[rev-vdW-DF2] MoH2Cp2 adsorbed on Si-terminated tetragonal MoSi2(112) precovered with 6.1 Cl per nm², simulation cell of 1.65 nm² in the surface plane (remark: the surface itself rearranges; includes a transfer of charge that depends on the cell, and is probably overstated; the search may have missed a lower arrangement of the layer; may include a further rebuilding of the surface): max. Mo-C bond length (adsorbate) = 2.33 Å, d_max(C-C) within the adsorbate = 1.43 Å, d(Mo–H) in the adsorbate = 1.69 Å